Simulation summary

Hf3Zr3In (P63/m, #176), zirconium-site titanium (Ti_Zr), 1 in 12 by optB88-vdW → mean density of states in a window of roughly ±0.4 eV centred on EF 1.079 states/eV per atom
Co7Ga3 (C2/m, #12), (010)-oriented surface, 8.1 Å film by HSE → calculated VBM–CBM gap 0.00 eV
InP (P42/mnm, #136), (001)-oriented surface, 18.7 Å film by r²SCAN+D3(BJ) → surface formation energy 0.82 J/m2; vs lab value: InP (F-43m): surface energy 0.86 J/m² (single crystal, (110) face, indentation bend fracture)
Sc2Zr2N3 (C2/m, #12), (001)-oriented surface, 10.9 Å film by r²SCAN → work function φ 3.48 eV
MgLa2Cu4Si3 (P-4m2, #115) by r²SCAN+SOC → mean density of states in a window of roughly ±0.4 eV centred on EF 0.418 states/eV per atom
SrLa4Pt4 (I4/m, #87), (100)-oriented surface, 14.3 Å film by r²SCAN → calculated VBM–CBM gap 0.00 eV
Nb6WCN6 (Cm, #8), nitrogen-site phosphorus (P_N) (site 3 of 6), 1 in 12 by r²SCAN → cell parameter a 18.18 Å, b-axis length 2.979 Å, lattice parameter c 5.928 Å, ⟨dNN⟩ (dopant site, 6-fold coordination) 2.346 Å, volumetric strain based on volume per atom 3.408 %
NiSe (P-3m1), neutral Ni vacancy, 36-atom cell, Ni-rich by HSE (remark: doubtful: it includes the strain energy of another functional's geometry) → formation energy 1.17 eV
MgAg2Cu (Fm-3m), (110) surface, 6.7 Å film by HSE → calculated VBM–CBM gap 0.00 eV
KLi2Sb, (010) slab, about 14 Å thick (on the ordered crystal's own axes), with In for the outermost Li by HSE → calculated minimum direct band gap 1.593 eV
Ti2Co3Al3 (P4mm, #99), aluminum-site silicon (Si_Al) (12-fold site), 1 in 12 by LDA → mean density of states in a window of roughly ±0.4 eV centred on EF 0.652 states/eV per atom
In4GaAl3Sb8 (Fmm2, #42), neutral antisite aluminum on the indium sublattice (Al_In), 32-atom cell by r²SCAN → mean radial displacement of the defect's first coordination shell (positive outward) -0.116 Å, maximum host-atom displacement 0.119 Å